MgIn15Bi4 in P4/mmm
functional: r²SCAN+rVV10
average Bader volume per Mg atom: 8.1 Å^3
average Bader volume per In atom: 26.9 Å^3
average Bader volume per Bi atom: 33.2 Å^3

Cs2VF4 in I4/mmm
functional: r²SCAN+U
AFM–PM transition temperature TN: 27 K
magnetic transition temperature (MFA): 65 K
paramagnetic Curie–Weiss temperature: -66 K
spin wave (SW) bandwidth WSW: 11 meV
maximum spin wave speed c_max: 5.1 km/s

Rb3Ca2Cl7 in I4/mmm
functional: HSE
theoretical band-gap energy: 6.33 eV

CsKCd2Sb2 in P-3m1
functional: r²SCAN+rVV10
minimum cadmium–antimony bond distance d_min: 2.79 angstrom
minimum potassium–cadmium bond distance d_min: 3.69 angstrom
minimum cesium–antimony bond distance d_min: 4.02 angstrom

YPtZn4 in Cmcm
functional: r²SCAN
density of states at the Fermi level with spin-orbit coupling: 0.44 per eV per atom
binding energy per atom relative to free atoms (SOC included): 3.00 eV/atom

CsCdInCl6 in P312
functional: r²SCAN+rVV10
occupation n_5p per Cs atom: 6.0
centroid of the occupied Cs 5p PDOS (E_VBM = 0): -5.76 eV
occupation n_4d per Cd atom: 10
centroid of the occupied Cd 4d PDOS (E_VBM = 0): -6.20 eV
occupation n_5s per In atom: 0.8
centroid of the occupied In 5s PDOS (E_VBM = 0): -5.86 eV

TbYbS3 in Cmcm
functional: r²SCAN
ΔEf: -2.22 eV/atom

Rb2OsF6 in P-3m1
functional: r²SCAN
theoretical smallest valence-to-conduction band separation at the same k-point: 0.76 eV
theoretical electronic band gap Eg with SOC included: 0.74 eV